According to GGA-PBE, a sheet of VSe2 has an electron affinity of 5.3 eV.
According to GGA-PBE, a two-dimensional crystal of tungsten disulphide has an electron affinity of 3.9 eV.
At the DFT-LDA level, a two-dimensional crystal of PbBi₂Te₄ shows an electron affinity of 4.5 eV.
At the r2SCAN meta-GGA level, a two-dimensional crystal of MoSeTe (remark: doubtful) shows an electron affinity of 4.4 eV.
According to HSE06@PBE, a sheet of AgBiCl4 (+4% uniaxial strain along a shortest lattice vector, other dimensions held) has an electron affinity of 4.5 eV.
According to r2SCAN meta-GGA, a two-dimensional crystal of platinum diselenide has an electron affinity of 4.4 eV.
According to optB88-vdW, a sheet of HfZrS2Se2 (+3% biaxial strain in its plane) (remark: doubtful) has an electron affinity of 5.3 eV.
According to GGA-PBE, a two-dimensional crystal of ordered Hf₀.₇₅Zr₀.₂₅Se₂ (in-plane strain: +2.25%, biaxial) has an electron affinity of 5.0 eV.
At the r²SCAN+D4 level, a two-dimensional crystal of ordered In₀.₅Ga₀.₅S₀.₅Se₀.₅ (remark: doubtful) shows an electron affinity of 4.3 eV.
At the SCAN level, a two-dimensional crystal of indium monoselenide shows an electron affinity of 4.3 eV.
At the GGA-PBEsol level, a sheet of WMoS4 shows an electron affinity of 4.0 eV.
At the r2SCAN meta-GGA level, a two-dimensional crystal of platinum(IV) sulfide shows an electron affinity of 4.6 eV.
At the r²SCAN+rVV10 level, a two-dimensional crystal of GeSc₂Se₄ (remark: doubtful) shows an electron affinity of 5.0 eV.
According to MS2, a two-dimensional crystal of ordered Sn₀.₅Ge₀.₅Se₂ has an electron affinity of 5.6 eV.
At the HSE03 level, a two-dimensional crystal of HgSnCl₄ shows an electron affinity of 4.7 eV.
At the GGA-PBEsol level, a two-dimensional crystal of palladium ditelluride (in-plane strain: +2%, biaxial) shows an electron affinity of 4.0 eV.